{"compound": "BaNaO6SbZr", "space_group": "R-3", "method": "r2SCAN", "shear modulus [GPa]": 94, "Young's modulus [GPa]": 229}
{"compound": "CsCuTe3Zr", "space_group": "Cmcm", "method": "r2SCAN", "magnetic moment [μB/atom]": 0.00}
{"compound": "HgPd3", "space_group": "Cmmm", "method": "r2SCAN", "magnetic moment [μB/atom]": 0.00}
{"compound": "TlSnSbO6", "space_group": "P312", "system": "(10-12) surface", "method": "r2SCAN", "surface energy [J/m2]": 1.11}
{"compound": "C32Co8ILi7O32", "space_group": "R3m", "method": "r2SCAN", "magnetic moment [μB/atom]": 0.00}
{"compound": "Bi2Mg6O9", "space_group": "P-3", "method": "r2SCAN", "shear modulus [GPa]": 28, "Young's modulus [GPa]": 65}
{"compound": "CdS2", "space_group": "Pbca", "method": "HSE06", "calculated least direct gap [eV]": 2.11, "calculated band gap with spin-orbit coupling [eV]": 1.96}
{"compound": "AlNbO3", "space_group": "Cm", "method": "r2SCAN", "formation energy [eV/atom]": -2.92}
{"compound": "BeN4Si2Zn", "space_group": "Pc", "method": "r2SCAN", "volume [Å³/atom]": 9.3}
{"compound": "Ag2As7In8Te3", "space_group": "P1", "system": "(001)-oriented surface", "method": "RPBE", "remark": "relaxed again to a volume 10% larger than its try's", "adsorption energy of H by RPBE [eV]": -0.24, "adsorption energy of Cl by RPBE [eV]": -0.72, "adsorption energy of H less that of Cl by RPBE [eV]": 0.48}
{"compound": "GeH6NiO6", "space_group": "P21", "method": "r2SCAN+U", "density [g/cm³]": 3.44, "energy above competing phases [meV/atom]": 16}
{"compound": "B2O6S", "space_group": "Ibam", "method": "HSE06", "calculated band gap [eV]": 8.81}
{"compound": "CrO25Si11", "space_group": "P1", "method": "r2SCAN", "volume [Å³/atom]": 16.1}
{"compound": "CoRe3Si4", "space_group": "R3", "system": "(10-11)-oriented surface, spin polarization neglected", "method": "r2SCAN", "surface energy [J/m2]": 2.33}
{"compound": "Al2SiTi3", "space_group": "Cmcm", "method": "a learned potential, on a structure that the potential relaxed and DFT didn't", "volume by a learned potential, on a structure that it relaxed and DFT didn't [Å³ per atom]": 15.73, "formation energy by a learned potential, on a structure that it relaxed and DFT didn't [eV per atom]": -0.432, "energy above rivals by a learned potential, on a structure that it relaxed and DFT didn't [meV per atom]": 123}
{"compound": "N6Sc2Th3", "space_group": "C2/m", "method": "r2SCAN", "volume [Å³/atom]": 16.4}